When the ligand transfer Cl* + Ga(CH3)3 → CH3* + GaCl(CH3)2, which hands CH3 to a top Ni atom (originally bonded to 5 Cl) on NiCl2(10-14) (1.44 nm² cell) is calculated with r²SCAN+rVV10 (remark: the saddle may be that of another motion), the zero-point correction to the activation barrier (from the adsorbed state) is -0.03 eV and the zero-point correction to the transition-state energy (relative to the separated reactants) is -0.01 eV.
When a vacancy–Zn defect pair (V(Ga)–Zn(Ga)) in wurtzite GaN [P6_3mc, hexagonal] (net spin 1 μB at charge +1 and 0 μB at charge 0) is calculated with r²SCAN + one-dimensional multiphonon theory with HSE06 coupling (remark: the same atoms are lower as another defect; from an extrapolated curve; such values missed their lab check badly, and real capture can be far faster), the direct multiphonon capture cross-section at 300 K (hole capture at charge 0) is 3.1e-15 cm².
When the ligand transfer F* + SiCl2(CH3)2 → Cl* + SiFCl(CH3)2, which hands Cl to a top Ga atom (originally bonded to 5 F) on 5-fold site on the GaF3(01-12) surface (2.01 nm² cell) is calculated with rev-vdW-DF2//r²SCAN+rVV10 (remark: not checked against measurements; the ligand ends on another atom), the reaction energy (from the most strongly bound state found to the separated products) is 1.11 eV.
When a Si–Mo defect pair (Si(In)–Mo(In)) in c-In2O3 (charge +2, spin 1, on the In site with 6 O at a mean 2.19 Å and the In site with 6 O at a mean 2.19 Å, about C1 symmetry, nucleus: O with 1 Mo at 1.92 Å and 2 In at 2.14 to 2.17 Å, 1.92 Å from the atom with the most spin) is calculated with PBEsol on HSE06 geometries, the isotropic ¹⁷O hyperfine coupling a is -4.14 MHz, the axial ¹⁷O hyperfine coupling b (A∥ = a + 2b) is -1.90 MHz, the quadrupole coupling eQVzz/h of ¹⁷O is 3.45 MHz and the net spin on the atom (in its Voronoi cell) is 0.033 electrons.